Within r2SCAN+U+rVV10, K3Na3VI8 (space group R-3m, #166) is found to have a size of the spin moment per vanadium atom with spin-orbit interaction included of 2.74 μ_B and a total spin magnetic moment with spin-orbit coupling of 3.00 μB per formula unit.

TaMnRhPt (space group Pmmm, #47) was studied in DFT (r2SCAN), where its size of the spin moment per tantalum atom with spin-orbit interaction included equals 0.45 μ_B, its size of the spin moment per manganese atom with spin-orbit interaction included equals 3.38 μ_B, its size of the spin moment per rhodium atom with spin-orbit interaction included equals 0.16 μ_B and its total spin magnetic moment with spin-orbit coupling equals 2.91 μB per formula unit.

Within DFT (r2SCAN), CoAuZn2 (space group P4/mmm, #123) is found to have a size of the spin moment per cobalt atom with spin-orbit interaction included of 1.53 μ_B.

Ba2BiCoO6 (space group I4/mmm, #139) was studied in r2SCAN+U, where its size of the spin moment per cobalt atom with spin-orbit interaction included equals 2.86 μ_B.

Within DFT (r2SCAN), Ba2LaIrO6 (space group Fm-3m, #225) is found to have a size of the spin moment per iridium atom with spin-orbit interaction included of 0.77 μ_B and a total spin magnetic moment with spin-orbit coupling of 1.77 μB per formula unit.

Within DFT (r2SCAN), Pu3As2O2 (space group C2/m, #12) is found to have a size of the spin moment per arsenic atom with spin-orbit interaction included of 0.19 μ_B and a total spin magnetic moment with spin-orbit coupling of 13.56 μB per formula unit.

Ir2VAl (space group P4/mmm, #123) was studied in DFT (r2SCAN), where its size of the spin moment per vanadium atom with spin-orbit interaction included equals 0.75 μ_B.

Within DFT (r2SCAN), UIr (space group Cmcm, #63) is found to have a size of the spin moment per uranium atom with spin-orbit interaction included of 1.62 μ_B.

Cs3Ac2US6 (space group C2/m) was studied in r2SCAN+rVV10, where its size of the spin moment per uranium atom with spin-orbit interaction included equals 2.48 μ_B.

Cr3NiPt12 (space group P4/mmm) was studied in DFT (r2SCAN), where its size of the spin moment per chromium atom with spin-orbit interaction included equals 3.19 μ_B and its size of the spin moment per nickel atom with spin-orbit interaction included equals 0.99 μ_B.

Within r2SCAN+U, KPuSn2Cl8 (space group P-1, #2) is found to have a size of the spin moment per plutonium atom with spin-orbit interaction included of 4.57 μ_B and a total spin magnetic moment with spin-orbit coupling of 4.85 μB per formula unit.

Within DFT (r2SCAN), Sr2PtInO6 (space group Fm-3m, #225) is found to have a size of the spin moment per platinum atom with spin-orbit interaction included of 0.05 μ_B and a total spin magnetic moment with spin-orbit coupling of 0.14 μB per formula unit.

GeVI4 (space group C2/m, #12) was studied in r2SCAN+U+rVV10, where its size of the spin moment per vanadium atom with spin-orbit interaction included equals 2.70 μ_B and its total spin magnetic moment with spin-orbit coupling equals 3.00 μB per formula unit.

Within DFT (r2SCAN), MnPt7Si2 (space group I4/mmm, #139) is found to have a size of the spin moment per manganese atom with spin-orbit interaction included of 4.16 μ_B.

Sr2PdCmO6 (space group P21/c) was studied in DFT (r2SCAN), where its Cm-site μ_spin magnitude (incl. SO coupling) equals 5.31 μ_B and its total spin magnetic moment with spin-orbit coupling equals 5.83 μB per formula unit.

K2AgPuCl8 (space group P2/m, #10) was studied in r2SCAN+rVV10, where its size of the spin moment per silver atom with spin-orbit interaction included equals 0.36 μ_B, its size of the spin moment per plutonium atom with spin-orbit interaction included equals 3.60 μ_B and its total spin magnetic moment with spin-orbit coupling equals 2.85 μB per formula unit.